DFT results

Compound & Symmetry & System & Method & Remark & Result \\
\hline
Al(CH$_{3}$)$_{2}$F on the Al/Ir-terminated (110) surface of IrAl & - & - & rev-vdW-DF2 & - & minimum adsorbate–surface Al–Ir distance 2.47 Å; shortest adsorbate-surface Al-Al bond length 2.75 Å; minimum adsorbate–surface C–Ir distance 2.23 Å; minimum adsorbate–surface F–Al distance 1.91 Å; longest Al-C bond length in the adsorbate 2.43 Å; r(Al–F) within the adsorbate 1.83 Å \\
Al$_{3}$Sc & Pm$\bar{3}$m, no. 221 & F at a vacancy trap on the Sc sublattice, F next to 3 Al & DFT-r2SCAN & rough, from a coarse k-mesh & relaxation volume 1.4 Å^3 \\
pristine α-Al$_{2}$O$_{3}$(0001) & - & Si atom (in SiH2; bonded to 2 H, and to 3 O of the surface) of reacted SiH2Cl2 (split into SiH2 (on O) and 2 × Cl (on Al)), coverage 0.73 per nm² & r2SCAN ΔSCF on r2SCAN+rVV10 geometries & its lab check passed, but had no case like this; other products may be lower & Si 2p3/2 binding energy (referenced to the vacuum level of the adsorbate-free surface, calibrated to one measured line) 106.58 eV \\
ZnO & - & Ir$_{\mathrm{Zn}}$ defect & DFT-HSE06 & - & d$_{min}$(Ir–O), q = +3 1.83 Å; distance of the Ir atom from the lattice site, charge +3 0.32 Å; d$_{min}$(Ir–O), q = +2 1.92 Å; distance of the Ir atom from the lattice site, charge +2 0.35 Å; d$_{min}$(Ir–O), q = +1 2.01 Å; distance of the Ir atom from the lattice site, charge +1 0.31 Å \\
Si & - & (H$_{\mathrm{i}}$ + Bi$_{\mathrm{Si}}$) complex, charge 0, C3v symmetry, local vibrational mode: the highest of 2, mainly a stretch of Si-H & RPBE at r2SCAN's lattice & - & harmonic frequency calculated in the 64-atom host supercell with one k-point 1733 1/cm \\
O$_{2}$ molecule at an interstitial site in amorphous InGaZnO with an In:Ga:Zn ratio of 10:1:1 & - & at a site beside a void where it rests at charge 0 as a triplet O2 molecule, with O bonded to In at 2.54 Å, and O bonded to Zn at 2.39 Å, Fermi level at the conduction band minimum, against O2 gas & HSE06 (relaxed in HSE06) & a learned potential made the glass; not checked against measurements, and a related check on crystals missed; without dispersion; one site in one model; the glass itself moved as HSE06 relaxed it & E^f (q = -1) 0.71 eV; E^f (q = -2) 0.49 eV \\
NH$_{2}$/NH-terminated amorphous Si$_{3}$N$_{4}$ (4.3 NH$_{2}$/nm², 4.3 NH/nm²) & - & tetrakis(dimethylamido)hafnium adsorbed on a full inhibitor layer of HCOOH (bound by HCOOH + NH2* → CHO2* + NH3; 4.3 per nm²), 1.16 nm² cell, gas at 10 Pa & transition-state theory on optB88-vdW//r2SCAN+rVV10 & not checked against measurements; one patch of a glass that a learned potential made; the slab has a lower form; with estimated vibrations & log10 of the fractional coverage of physisorbed or chemisorbed intact molecules in equilibrium with the gas at 250 °C, not counting reactions -5.9 \\
bare Ru(0001) & - & reaction Ti(NMe2)4 → Ti(NMe2)3* + NMe2* (Ti(NMe2)4 = tetrakis(dimethylamido)titanium) at a full inhibitor layer of bis(dimethylamino)dimethylsilane (bound by SiMe2(NMe2)2 → SiC6H17N2* + ½ H2; 1.9 per nm²), less one molecule per cell,, 1.57 nm² cell, gas at 10 Pa & transition-state theory on optB88-vdW//r2SCAN+rVV10 & not checked against measurements; from a constrained structure, not a true saddle; the inhibitors move aside, over an unknown barrier; the top may be a constrained point on the way into the layer; with estimated vibrations & log10(k/s⁻¹) from the adsorbed state at 250 °C -1.3 \\
monoclinic HfO$_{2}$ & - & Co$_{\mathrm{i}}$ defect, charge +2, spin 1/2, about Ci symmetry, nucleus: Co with 4 O at 1.87 to 1.89 Å and 2 Hf at 2.53 Å, part of the defect and with the most spin & DD-PBE0 on HSE06 geometries & not checked against measurements & cobalt-59 electric quadrupole coupling constant eQV_zz/h 68.8 MHz \\
monolayer WSSe (Se-W-S from bottom to top) on monolayer WSe$_{2}$ with AbA BcB stacking & - & sites lettered from the bottom, anions in capitals, strained to a common lattice & rev-vdW-DF2 & not checked against measurements & VBM relative to the vacuum level above -5.884 eV; CBM vs. vacuum (top surface) -4.581 eV \\
breakup of free Mo(C$_{6}$H$_{6}$)(CO)$_{2}$⁺ into the CO⁺ fragment ion and its neutral partner Mo(C$_{6}$H$_{6}$)(CO) & - & - & ωB97M-V//ωB97X-D3(BJ) & not checked against measurements & dissociation energy at 0 K 9.45 eV \\
gaseous InCl2(NEtMe) & - & name: dichloro(ethylmethylamido)indium & ωB97M-V//ωB97X-D3(BJ) & - & weight of N-centered 2p orbitals in the vertical-ionization hole orbital 71 %; weight of H-centered 1s orbitals in the vertical-ionization hole orbital 18 %; hole-orbital RMS radius (vertical ionisation) 1.6 Å \\
cubic Y$_{2}$O$_{3}$ & - & O$_{\mathrm{i}}$ defect, in its lowest form at each charge & DFT-HSE06 & not checked against measurements & (0/2-) defect level above the top of the valence band 2.05 eV; pressure coefficient of the (0/-2) charge transition level with respect to the valence band edge 11 meV/GPa; pressure dependence of the (0/-2) level depth below E$_{C}$, d(E$_{C}$ − E$_{T}$)/dP 18 meV/GPa \\
4H-SiC & - & O$_{\mathrm{C}}$ defect, 4H polytype, hexagonal (h) C site, charge +2, no free-carrier scattering, 1e20 defects/cm³, averaged over directions & HSE06 (partly with r2SCAN force constants) + T-matrix and Boltzmann transport & the same calculation in r2SCAN missed its lab check on dopants that give free carriers; the defect's scattering is probably a little low & relative lowering of the 300 K lattice thermal conductivity 45 %; defect contribution to the thermal resistivity at 300 K 1.7 m K/kW \\
gas-phase dissociative ionization e⁻ + Ga(allyl)Me2 → Ga(allyl)Me + CH3⁺ + 2 e⁻ & - & - & r2SCAN-D4//ωB97X-D3(BJ) & not checked against measurements & thermodynamic threshold (T = 0 K) 13.08 eV \\
CH$_{3}$I adsorbate on NbSi$_{2}$(10$\bar{1}$2), Si-terminated & - & - & r2SCAN+rVV10//rev-vdW-DF2 & the same calculation in rev-vdW-DF2 missed its lab check & binding energy to the surface (negative if bound) -0.73 eV; formation energy E$_{f}$ with respect to gaseous CH$_{4}$, HI and H$_{2}$ 0.00 eV \\